Calculated properties

compound, symmetry, theory, result
Ba2Sr6PdPt, Fm-3m, DFT-r2SCAN, states at the Fermi level per eV per atom of its element (Ba 5d) 0.85; states at the Fermi level per eV per atom of its element (Sr 4d) 0.43; states at the Fermi level per eV per atom of its element (Pd 4d) 0.049; states at the Fermi level per eV per atom of its element (Pt 5d) 0.052
SrCoNiP2, I-4m2, DFT-r2SCAN, elastic constant (C11) 197 GPa; elastic constant (C12) 32.1 GPa; elastic constant (C13) 62.1 GPa; elastic constant (C33) 103 GPa; elastic constant (C44) 50.3 GPa; elastic constant (C66) 64.1 GPa
Zr2NbBi, P4/mmm, DFT-r2SCAN, plasma frequency 4.05 eV; rms Fermi velocity 4.85 ×10⁵ m/s; resistivity times mean free path 15.2 ×10⁻¹⁶ Ω m²; lowest plasma frequency 3.78 eV; highest plasma frequency 4.54 eV; resistivity times mean free path along best axis 12.7 ×10⁻¹⁶ Ω m²
V6Mo5Ge, Immm, DFT-r2SCAN, colour CIELAB (L*) 81; colour CIELAB (a*) 3; colour CIELAB (b*) 1; colour CIELAB (C*) 3
ordered Cs0.5K0.5YbBi, P4mm, r2SCAN+rVV10, electron effective mass 0.57 m_e
Ba6RhP2I3, C2/m, r2SCAN+rVV10, electron density of states mass 1.8 m_e; effective density of conduction states at 300 K 6.2e+19 per cm³; distance to the next conduction band 0.24 eV; hole mass 6.4 m_e; hole density of states mass 8.9 m_e; effective density of valence states at 300 K 6.7e+20 per cm³
ZrV8W3, P3m1, DFT-r2SCAN, colour CIELAB (L*) 82; colour CIELAB (a*) 0.00; colour CIELAB (b*) 0.00; colour CIELAB (C*) 1
antiperovskite La3AlC, -, DFT-r2SCAN, mean Bader basin volume (La) 26.0 Å³; mean Bader basin volume (Al) 46.3 Å³; mean Bader basin volume (C) 17.9 Å³
Ba2SrTeO6, C2/m, DFT-r2SCAN, mean Bader basin volume (Ba) 24.0 Å³; mean Bader basin volume (Sr) 15.2 Å³; mean Bader basin volume (Te) 8.4 Å³; mean Bader basin volume (O) 14.6 Å³
LaAu2InSi, P4/nmm, DFT-r2SCAN, computed band gap 0.0 eV
YIr2PdB, P4/mmm, DFT-r2SCAN, mean Bader basin volume (Y) 13.2 Å³; mean Bader basin volume (Ir) 19.7 Å³; mean Bader basin volume (Pd) 16.7 Å³; mean Bader basin volume (B) 6.2 Å³
KPb2TiBr8, P-1, r2SCAN+U+rVV10, hole mass (along b) 3.4 m_e; hole mass (at 4° from [10−1]) 11 m_e; hole mass (at 14° from [101]) 28 m_e
SOBr2, Pca21, r2SCAN+rVV10, "electrons per atom (filled shells, S 3p) 2.6; band centre from the valence band top (filled shells, S 3p) -5.18 eV; electrons per atom (filled shells, Br 4p) 5.1; band centre from the valence band top (filled shells, Br 4p) -1.29 eV; electrons per atom (filled shells, O 2p) 4.6; band centre from the valence band top (filled shells, O 2p) -3.79 eV"
CaPdZnSn2, I-4m2, DFT-r2SCAN, permittivity at 633 nm (ε1) 2.2; permittivity at 633 nm (ε2) 13
ordered Ta0.5Nb0.5Ni2Ir, Amm2, DFT-r2SCAN, bulk modulus 270 GPa
Tl3Ce2USe6, C2/m, r2SCAN+rVV10, electron density of states mass 15 m_e; effective density of conduction states at 300 K 1.4e+21 per cm³; distance to the next conduction band of its spin 0.00 eV; hole mass 11 m_e; hole density of states mass 11 m_e; effective density of valence states at 300 K 9.1e+20 per cm³